Simulation summary

formula & space group & case & functional & remark & result \\
\hline
NiPd3 & Pm-3m & on the lattice of Al3Ni & DFT (PBEsol) & - & density of states within about 0.2 eV of the Fermi energy 1.780 states/eV per atom; spin polarization near EF -54.50 %; maximum site-projected spin moment 0.835 Bohr magnetons \\
Ni3Sc & Pm-3m & with the lattice vectors of ScPt3 & DFT-LDA & - & density of states within about 0.2 eV of the Fermi energy 1.482 states/eV per atom; average band velocity magnitude at EF 1.676 10⁵ m/s; spin polarization near EF -18.86 %; maximum site-projected spin moment 0.098 Bohr magnetons \\
Hg2TeS & Ima2 & - & DFT (PBEsol) & - & density of states within about 0.2 eV of the Fermi energy 0.390 states/eV per atom \\
CNTi2 & R-3m & +2.25% biaxial strain in (0001), no Poisson relaxation & AM05 & - & density of states within about 0.2 eV of the Fermi energy 0.327 states/eV per atom; average band velocity magnitude at EF 5.944 10⁵ m/s \\
MoMn & R-3m & - & DFT (PBE) & not the ground state & density of states within about 0.2 eV of the Fermi energy 1.225 states/eV per atom; average band velocity magnitude at EF 3.926 10⁵ m/s; spin polarization near EF 5.08 %; maximum site-projected spin moment 1.852 Bohr magnetons \\
fluorite-type NiSi2 & - & -1.2% biaxial strain parallel to (001) & r2SCAN meta-GGA & - & density of states within about 0.2 eV of the Fermi energy 0.278 states/eV per atom; average band velocity magnitude at EF 7.309 10⁵ m/s \\
Ga5AsSb4 & R3m & +2% biaxial strain in the (10-10) plane & DFT (PBE) & - & density of states within about 0.2 eV of the Fermi energy 0.024 states/eV per atom \\
Mo2Ta & I4/mmm & - & r2SCAN meta-GGA & - & density of states within about 0.2 eV of the Fermi energy 0.401 states/eV per atom \\
In2N2Sr3Zr3 & P-4m2 & +2.4% biaxial strain in (001), no Poisson relaxation & DFT (PBE) & - & density of states within about 0.2 eV of the Fermi energy 0.633 states/eV per atom \\
LaNi2P2 & I4/mmm & with the lattice vectors of LaNi2Ge2 & DFT (PBE) & - & density of states within about 0.2 eV of the Fermi energy 0.562 states/eV per atom; Drude plasma energy ħω_p averaged over directions 4.237 eV; bare in-plane plasma frequency ωp,ab 3.982 eV; intraband plasma frequency ωp (E ∥ c) 4.706 eV; (ρλ)_avg over directions 13.41 10⁻¹⁶ Ω m²; ab-plane ρ × λ 14.35 10⁻¹⁶ Ω m² \\
MoO6Se & P4/mmm & external pressure of 2.5 GPa & PBE+U & - & density of states within about 0.2 eV of the Fermi energy 0.478 states/eV per atom \\
Fe4Ir2NiPt & C2/m & - & DFT (PBE) & - & density of states within about 0.2 eV of the Fermi energy 1.054 states/eV per atom; spin polarization near EF 3.41 %; maximum site-projected spin moment 2.601 Bohr magnetons \\
O4TiW & Cmmm & uniaxial [100] strain of +4.5% & DFT (PBEsol) & - & density of states within about 0.2 eV of the Fermi energy 0.638 states/eV per atom \\
ordered Cd0.5Zn0.5O & P4/mmm & external pressure of 1 GPa & vdW-DF-C09 & - & density of states within about 0.2 eV of the Fermi energy 0.077 states/eV per atom \\
CoGe3Pd2Ti3 & Amm2 & - & r2SCAN meta-GGA & - & density of states within about 0.2 eV of the Fermi energy 0.699 states/eV per atom \\
Hf3Nb3C4 & P3m1 & - & r2SCAN meta-GGA & - & density of states within about 0.2 eV of the Fermi energy 0.589 states/eV per atom \\